Calculated properties

At the revTPSS level, ZrV₃Si₄ (No. 6) shows a density of states within about 0.2 eV of the Fermi level of 0.757 states/eV per atom.
According to LDA, ordered Sn₀.₅Si₀.₅C (No. 25) (in the GeSiC₂ lattice) has a density of states within about 0.2 eV of the Fermi level of 0.202 states/eV per atom and a mean Fermi velocity of 7.889 10⁵ m/s.
At the GGA-PBEsol level, MnAl3N (P4/mmm) shows a density of states within about 0.2 eV of the Fermi level of 0.505 states/eV per atom, a spin polarisation near the Fermi level of -18.75 % and a largest spin moment on one atom of 2.674 μB.
According to GGA-PBE, Heusler LuCu₂In (under 10 GPa) has a density of states within about 0.2 eV of the Fermi level of 0.320 states/eV per atom and a mean Fermi velocity of 7.034 10⁵ m/s.
According to GGA-PBE, HfNbTi₂Si₄ (No. 47) (under 6 GPa) has a density of states within about 0.2 eV of the Fermi level of 0.546 states/eV per atom.
At the r²SCAN level, KScPb₂Se₆ (No. 38) shows a density of states within about 0.2 eV of the Fermi level of 0.170 states/eV per atom.
At the r²SCAN level, ordered TiSi₀.₅Ge₀.₅ (No. 71) shows a density of states within about 0.2 eV of the Fermi level of 0.559 states/eV per atom and a mean Fermi velocity of 3.680 10⁵ m/s.
At the r²SCAN level, Zn₃Sb₂ (No. 224) (remark: doubtful) shows a density of states within about 0.2 eV of the Fermi level of 0.192 states/eV per atom.
According to LDA, NaGa₄ (No. 139) (uniaxial [001] strain of +1%, laterally clamped) has a density of states within about 0.2 eV of the Fermi level of 0.192 states/eV per atom, an energy relative to the unstrained cell of 0.652 meV/atom and a uniaxial stress, positive in tension of 1.364 GPa.
At the GGA-PBEsol level, K₂TaCl₆ (No. 225) (uniaxial [110] strain of +3%) shows a density of states within about 0.2 eV of the Fermi level of 0.790 states/eV per atom, an energy relative to the unstrained cell of 0.939 meV/atom and a uniaxial stress, positive in tension of 0.549 GPa.
According to LDA, SiC (No. 15) (remark: doubtful: the cells may differ in a second way, such as a distortion that only some of them made, so their differences needn't come from the stated change) has a density of states within about 0.2 eV of the Fermi level of 0.098 states/eV per atom.
At the r2SCAN+rVV10 level, Ga₄N₃Sb (No. 156) (under 1 GPa) shows a density of states within about 0.2 eV of the Fermi level of 0.128 states/eV per atom.